{"formula": "Ge1 O1", "case": "two-dimensional structure", "xc": "OFR2", "electron affinity [eV]": 2.90}
{"formula": "ordered AlP₀.₅Sb₀.₅(110)", "sg": "Pmc2₁", "case": "10.6 Å film", "xc": "LAK", "electron affinity [eV]": 3.63}
{"formula": "ordered In₀.₂Ga₀.₂Al₀.₆Sb(010)", "sg": "Imm2", "case": "6.6 Å film", "xc": "HSE", "electron affinity [eV]": 4.62}
{"formula": "In2AlNP2", "sg": "Imm2", "case": "(010) surface, 9.8 Å film", "xc": "HSE", "electron affinity [eV]": 4.14}
{"formula": "Ag1 Au1 K2 O4(010)", "sg": "Amm2", "case": "10.7 Å film", "xc": "HSE", "electron affinity [eV]": 3.17}
{"formula": "Cl6 Li2 Os1", "sg": "R3̄", "case": "two-dimensional structure, 1 layer", "xc": "r²SCAN+SOC", "electron affinity [eV]": 6.16}
{"formula": "ordered InP₀.₄As₀.₂Sb₀.₄(100)", "sg": "Imm2", "case": "8.7 Å film", "xc": "HISS", "electron affinity [eV]": 3.71}
{"formula": "Au1 Li1 S2(010)", "sg": "C2/m", "case": "12.4 Å film", "xc": "GGA-PBEsol", "electron affinity [eV]": 4.54}
{"formula": "Al6 P5 Sb1(100)", "sg": "C2", "case": "11.8 Å film", "xc": "GGA-PBEsol", "electron affinity [eV]": 4.56}
{"formula": "Se2 Te1", "sg": "R3̄m", "case": "two-dimensional structure, 2 layers", "xc": "HSE06+D3", "electron affinity [eV]": 5.11}
{"formula": "ordered Ge₀.₅Si₀.₅C(100)", "sg": "Ama2", "case": "5.3 Å film", "xc": "HSE", "electron affinity [eV]": 4.45}
{"formula": "Cd1 Cl1 I1", "case": "F_Cl defect in a sheet, 1 in 12", "xc": "GGA-PBEsol", "electron affinity [eV]": 3.55}
{"formula": "Al1 Ge2 Mg1 Y1(112̄0)", "sg": "P3m1", "case": "6.4 Å film", "xc": "MVS", "electron affinity [eV]": 4.26}
{"formula": "MgF2", "sg": "Pbcn", "case": "(010) surface, 11.1 Å film", "xc": "HSE", "electron affinity [eV]": 1.55}
{"formula": "F6 Ge1 Sr1(110)", "sg": "Fm3̄m", "case": "11.9 Å film", "xc": "HSE", "electron affinity [eV]": 2.69}
{"formula": "Cu2 S3 Si1 Te1 Zn1(010)", "sg": "Cm", "case": "11.3 Å film", "xc": "WC", "electron affinity [eV]": 3.97}
{"formula": "Ac1 Mg1 O6 Re1(112̄0)", "sg": "P312", "case": "10.5 Å film", "xc": "HSEsol", "electron affinity [eV]": 5.24}
{"formula": "Cs2PtF4Cl2", "sg": "I4/mmm", "case": "(100) surface, 10.4 Å film", "xc": "HSE12", "electron affinity [eV]": 3.97}
{"formula": "RhTeBr", "sg": "P3m1", "case": "sheet, 1 layer", "xc": "LDA+SOC", "remark": "doubtful", "electron affinity [eV]": 4.09}
{"formula": "Ga6 Se1 Te5", "sg": "Cm", "case": "two-dimensional structure, 2 layers", "xc": "rVV10", "remark": "doubtful", "electron affinity [eV]": 4.15}
{"formula": "F1 Se1 Y1(112̄0)", "sg": "P6₃/mmc", "case": "3.9 Å film", "xc": "r²SCAN", "electron affinity [eV]": 4.83}
{"formula": "Ba1 Ge1 Mg1(110)", "sg": "P2₁3", "case": "15.3 Å film", "xc": "mBEEF", "electron affinity [eV]": 2.19}
{"formula": "In3 N2 P1(100)", "sg": "Imm2", "case": "5.6 Å film", "xc": "HISS", "electron affinity [eV]": 4.11}
{"formula": "O8 Pb2 Ti3(110)", "sg": "C2/m", "case": "16.0 Å film", "xc": "optPBE-vdW", "electron affinity [eV]": 3.31}
{"formula": "Hf1 S6 Sn1 Ti1", "case": "Ti_Hf[0] defect in a sheet, 36-atom cell", "xc": "r²SCAN", "remark": "doubtful", "electron affinity [eV]": 5.90}
{"formula": "Cd2 O1 Se1(110)", "sg": "Cmc2₁", "case": "3.6 Å film", "xc": "HSE", "electron affinity [eV]": 3.55}
{"formula": "In4AlP2Sb3", "sg": "Cm", "case": "(010) surface, 4.4 Å film", "xc": "GGA-PBEsol", "electron affinity [eV]": 3.72}
{"formula": "Ca2 Lu1 O6 Sb1(112̄0)", "sg": "R3̄", "case": "8.6 Å film", "xc": "r²SCAN", "electron affinity [eV]": 3.25}
{"formula": "SrMg2H6", "sg": "P-31m", "case": "(11-20) surface, 10.2 Å film", "xc": "r²SCAN", "remark": "doubtful: the cells may differ in a second way, such as a distortion that only some of them made, so their differences needn't come from the stated change", "electron affinity [eV]": 2.26}
{"formula": "Ba2 H6 Mg1(111)", "sg": "Fm3̄m", "case": "9.2 Å film", "xc": "HSE", "electron affinity [eV]": 0.82}
{"formula": "Cs2ThCl6", "sg": "Fm-3m", "case": "(111) surface, 18.5 Å film", "xc": "GGA-PBEsol", "electron affinity [eV]": 2.16}
{"formula": "Ga2 In1 P3(100)", "sg": "C2", "case": "17.7 Å film", "xc": "PBEsol+D3(BJ)", "electron affinity [eV]": 4.07}